Simulation summary

According to r2SCAN+rVV10, a neutral C atom on Ge's site in H-covered Ge(001)-2×1 (1.28 nm² cell) has an average bond length between C in the outermost atomic layer and its host neighbors of 2.05 Å, a mean C–host bond length d_avg at a site in the second atomic layer of 2.06 Å, a mean length of the C atom's bonds to the host (in the third atomic layer (between the dimer rows)) of 2.12 Å, a mean length of the C atom's bonds to the host (in the third atomic layer (under a dimer row)) of 2.06 Å, a mean length of the C atom's bonds to the host (in the fourth atomic layer (between the dimer rows)) of 2.12 Å and a mean length of the C atom's bonds to the host (in the fourth atomic layer (under a dimer row)) of 2.08 Å.
At the HSE06 hybrid DFT level, interstitial oxygen (O_i) in MgO (charge -1, spin 1/2, about D3d symmetry, nucleus: O with 3 Mg at 1.85 Å and 1 O at 1.88 Å, part of the defect and with the most spin, mean of 2 alike) (remark: this charge is never the stable one) shows a Fermi contact hyperfine coupling a_iso of ¹⁷O of -134 MHz, a ¹⁷O anisotropic HFCC A_aniso (A∥ = A_iso + 2A_aniso) of -78.9 MHz, a ¹⁷O CQ of -7.09 MHz, a quadrupolar asymmetry parameter ηQ of 0.00, an atomic spin population (Voronoi partitioning) of 0.469 electrons and a spin-up minus spin-down s occupation in the atom's PAW sphere of 0.019 electrons.
At the PBE0-D3(BJ)/SMD//B3LYP-D4 level, the aqueous cleavage of the Ge-H bond of GeH(GeH3)2-H (a cluster model of germanium) by HO2⁻ (keeping its O-O bond) (3 further explicit waters, etchant at 1 mol/L, direct path with no adduct) (remark: this method missed its lab check; the change with temperature is unreliable; ωB97M-V's barriers for Ge and SiGe are far above those from measured etch rates) shows a log₁₀(k_TST/s⁻¹) per bond (80 °C, [etchant] = 1 M) of -6.1.
According to r2SCAN+rVV10, the 180° (010) wall between ferroelectric domains of Pca21 orthorhombic Hf0.929Ce0.071O2 (tetragonal pattern in antiphase across the wall, in-register polar layers, local Pbca (space group 61) arrangement, 168-site random-alloy model, one configuration only) has a mean bond length dav of Hf away from the domain wall of 2.147 Å, a mean bond length dav of Ce away from the domain wall of 2.278 Å and a Hf mean bond length (domain wall) of 2.145 Å.